formula, space group, case, method, remark, surface energy [J/m²], measured
SnCd₂Se₂Te, No. 156, "(11-20) facet, 4.2 Å film", PBEsol, -, 0.20, -
InAlP2, Cm, "(010) surface, 4.0 Å film", PBE+D3(BJ), doubtful: it includes the strain energy of another functional's geometry, 0.78, -
Au, -, "(111) facet, 18.8 Å film", PBE, doubtful: it includes the strain energy of another functional's geometry, 0.70, Au (Fm-3m): mean surface energy 1.35 J/m²
beta-Si3N4, P63/m, "(0001) surface, 4.4 Å film", PET-MAD-S 1.6 (machine-learned potential), -, 3.12, Si3N4 (phase not stated): mean surface energy 1.8 J/m² (clean powder surface)
CoNiGeSi, No. 26, "(010) facet, 17.7 Å film", PBEsol, doubtful: it includes the strain energy of another functional's geometry, 2.16, -
TiMoN, No. 119, "(100) facet, 4.2 Å film", r2SCAN, doubtful: it includes the strain energy of another functional's geometry, 1.89, -
ThGeTe, No. 139, "(100) facet, 6.3 Å film", r2SCAN+SOC, doubtful: it includes the strain energy of another functional's geometry, 1.03, -
alpha-NiS, -, "(11-20) facet, 5.1 Å film", PBEsol, -, 0.66, -